Calculated properties

Calculations on a Bi-for-Al substitution in A15 Mo3Al (1 out of 8) with PET-OMAD-S (machine-learned potential) yield a ΔE$_{sub}$ of 2.4 eV.

With r2SCAN+SOC, we obtain for a (100)-oriented surface of Sc$_4$AsTe$_3$ (space group I4/mmm) (5.7-Å-thick slab) (remark: doubtful: it includes the strain energy of another functional's geometry) a surface energy γ of 0.4 J m⁻².

With r2SCAN+rVV10, we obtain for a (110)-oriented surface of NiPdPtMo (space group P4mm) (7.7-Å-thick slab) a work function φ of 4.9 eV.

With SCAN+rVV10, we obtain for Sb$_{\mathrm{Ag}}$ in alpha-GaAgO$_2$ (space group R$\bar{3}$m) (1 out of 7) (remark: doubtful: it includes the strain energy of another functional's geometry) a ΔE$_{sub}$ of 0.6 eV.

With optB86b-vdW, we obtain for ordered RuSi$_{0.125}$Ge$_{0.875}$ (space group R3) (remark: doubtful: it includes the strain energy of another functional's geometry) a formation energy from the elements of -0.3 eV/atom.

With CAM-B3LYP, we obtain for AlGaAgNaO$_4$ (space group I$\bar{4}$) a mean atomic volume of 13 Å³/atom.

With AM05, we obtain for Pb$_3$La$_5$Sb (space group P6$_3$/mcm) a D(E) averaged from about 0.4 eV below to about 0.4 eV above E$_F$ of 0.911 states/eV per atom.

With HSE06, we obtain for a (101)-oriented surface of AlFe$_4$Hf$_5$ (space group P4/mmm) (12.2-Å-thick slab) (remark: doubtful) a work function φ of 3.9 eV.

Calculations on Mo substituting for Ti (13-fold site) in Ti4In2C (space group I41/amd) (1 in 16) with GGA-PBEsol yield a ΔE$_{sub}$ of 0.9 eV.

Calculations on Mg$_4$CaGe$_3$ (space group P4/mmm) with r²SCAN yield a unit-cell parameter a of 4.468 Å, a c lattice constant of 8.777 Å, a density of 3.366 g cm⁻³, a mean distance to the closest neighbouring atom of 2.748 Å and an average nearest-neighbor distance around Ca (CN = 16) of 3.483 Å.

Calculations on Pt$_{\mathrm{Rh}}$ in SnRhZr$_6$ (space group Pm$\bar{3}$) (1 out of 4) with PET-OMat-S (machine-learned potential) yield a ΔE$_{sub}$ of -1.1 eV.

Calculations on Pt$_{\mathrm{Cu}}$ (next to 2 Cu) in Cu$_3$NiLa$_3$ (space group P$\bar{1}$) (1 out of 12) with optB88-vdW yield a D(E) averaged from about 0.4 eV below to about 0.4 eV above E$_F$ of 0.785 states/eV per atom.

With rMS-RPBEl, we obtain for GaIr$_2$Ta (space group I4/mmm) a mean atomic volume of 15 Å³/atom.

With r²SCAN, we obtain for LaMn6Sn4Ge2 (space group P6/mmm) (remark: doubtful) a frequency of the lowest Γ-point optical mode (negative values denote imaginary frequencies) of 73.14 cm-1.

Calculations on Mo$_4$Nb$_5$ (space group I4/mmm) with HSE06 (remark: doubtful: it includes the strain energy of another functional's geometry) yield a formation energy from the elements of -0.1 eV/atom.

Calculations on a (100) film of Mn3Ga2Al2 (about 8 Å thick (on the ordered crystal's own axes), with In for the outermost Al) with r²SCAN yield a net magnetic moment μ of 1.4 μB per atom.

Calculations on GaInNAs (space group R3m) with PET-OMat-S (machine-learned potential) yield a C$_{44}$ of 25.09 GPa, a polycrystalline Poisson's ratio ν (Hill average) of 0.330, an empirically estimated Vickers hardness of 4.194 GPa, a v$_L$ (polycrystal) of 4.365 km/s, a speed of sound (shear waves, polycrystal) of 2.199 km/s and a Debye temperature from elastic constants of 271.5 K.

With HSE06+D3(BJ), we obtain for I$_{\mathrm{Se}}$ (site 2 of 3) in Ga$_3$InTeSe$_3$ (space group P3m1) (1 out of 12) (remark: doubtful) a calculated largest gap near E$_F$ of 0.866 eV.

Calculations on Ni$_3$Pd$_2$ (space group Pm) with MACE-MPA-0 (machine-learned potential) yield a formation energy from the elements of 0.0 eV/atom.

With r²SCAN, we obtain for the (001) surface of PtSbAs (space group P21/c) (12.5 Å film) a work function φ of 4.9 eV.

With GGA-PBEsol, we obtain for LuNiIn (space group P-62m) a mean atomic volume of 19 Å³/atom.

With HSE06, we obtain for Mg substituting for Sn in Ti4C2GeSn (space group P-6m2) (1 in 4) a D(E) averaged from about 0.4 eV below to about 0.4 eV above E$_F$ of 0.305 states/eV per atom.

With BEEF-vdW, we obtain for Bi$_{\mathrm{Sb}}$ in Sn$_2$Ni$_2$Sb (space group P$\bar{1}$) (1 out of 6) a D(E) averaged from about 0.4 eV below to about 0.4 eV above E$_F$ of 0.454 states/eV per atom.

Calculations on In$_{\mathrm{Ga}}$ (10-fold site) in Ga$_3$RuY (space group Pm$\bar{3}$m) (1 out of 18) with r²SCAN yield a D(E) averaged from about 0.4 eV below to about 0.4 eV above E$_F$ of 0.395 states/eV per atom.